Within r2SCAN+rVV10, zinc-site strontium (SrZn) in zinc-blende ZnTe is found to have a strontium Bader net charge at a total defect charge of 0 of 1.40 e.